First-principles data

With DFT-r2SCAN, we obtain for a (100)-oriented film of BaAuSn (slab thickness of about 10 Å, indexed in the ordered cell, Sn atoms nearest the surface replaced with Pb) an E_vac − E_F of 3.11 eV.
With DFT-PBEsol, we obtain for the (100) surface of TaNb3C2 (Pmn21) (4.6 Å film) an E_vac − E_F of 3.71 eV.
With r2SCAN+SOC, we obtain for the (001) surface of SrPd5Bi2 (Immm) (5.7 Å thick film) an E_vac − E_F of 4.25 eV.
Calculations on the (100) surface of Y5Bi4Te (I4/m) (9.8 Å film) with DFT-PBEsol yield an E_vac − E_F of 3.70 eV.
With vdW-DF3-opt2, we obtain for the (001) surface of Sr2CuGe2 (C2/m) (9.9 Å thick film) an E_vac − E_F of 3.08 eV.
Calculations on the (100) surface of SrCaSb (I4/mmm) (12.1 Å thick film) with r2SCAN+D3(BJ)+SOC yield an E_vac − E_F of 2.86 eV.
With DFT-HSE06, we obtain for a (100)-oriented film of TaV5C4 (slab thickness of about 12 Å, indexed in the ordered cell, V atoms nearest the surface replaced with W) an E_vac − E_F of 4.34 eV.
Calculations on the (110) surface of YAgCu (I4mm) (10.0 Å thick film) with DFT-PBEsol yield an E_vac − E_F of 3.54 eV.
With DFT-HSE06, we obtain for the (10-10) surface of Mg4Au3In (R-3m) (4.1 Å thick film) an E_vac − E_F of 3.55 eV.
Calculations on the (110) surface of TaCoAl2 (P4/mmm) (12.0 Å thick film) with DFT-PBEsol yield an E_vac − E_F of 4.49 eV.
With vdW-DF3-opt2, we obtain for the (110) surface of Zr4NO (I41md) (5.4 Å film) an E_vac − E_F of 3.71 eV.
Calculations on the (110) surface of Hf2NiAg3 (P4mm) (4.8 Å film) with DFT-HSE06 yield an E_vac − E_F of 4.25 eV.
Calculations on a sheet of Ta2S with DFT-HSE06 (remark: doubtful) yield an E_vac − E_F of 3.67 eV.
Calculations on the (100) surface of V2Sn (I4/mmm) (4.8 Å thick film) with DFT-r2SCAN yield an E_vac − E_F of 3.88 eV.
With DFT-HSE06, we obtain for the (10-10) surface of Y3NiIn5 (P-62m) (19.1 Å film) an E_vac − E_F of 3.72 eV.
Calculations on the (100) surface of LaNiSiN (P4/nmm) (3.8 Å thick film) with BEEF-vdW yield an E_vac − E_F of 3.26 eV.
With DFT-PBEsol, we obtain for the (110) surface of CaYAgAl (F-43m) (7.7 Å thick film) an E_vac − E_F of 3.50 eV.
With DFT-HSE06, we obtain for a (100)-oriented film of Pt2Pd3Zn2 (slab thickness of about 13 Å, indexed in the ordered cell, Pd atoms nearest the surface replaced with Au) an E_vac − E_F of 4.87 eV.
With DFT-PBEsol, we obtain for the (110) surface of La5PSb4 (I4/mmm) (12.7 Å thick film) an E_vac − E_F of 3.84 eV.
With DFT-PBEsol, we obtain for the (100) surface of Pb4SnSe5 (Immm) (6.4 Å thick film) an E_vac − E_F of 4.44 eV.
With DFT-r2SCAN, we obtain for the (100) surface of ThOsSi3 (I4mm) (6.3 Å thick film) an E_vac − E_F of 4.14 eV.
Calculations on the (10-10) surface of WCr2 (P63/mmc) (4.1 Å thick film) with DFT-HSE06 yield an E_vac − E_F of 4.78 eV.
Calculations on the (10-11) surface of Ba3Sr2In4 (P-3m1) (13.8 Å thick film) with DFT-HSE06 yield an E_vac − E_F of 2.31 eV.
With DFT-r2SCAN, we obtain for the (10-10) surface of CaHgSn (P63mc) (4.2 Å film) an E_vac − E_F of 3.62 eV.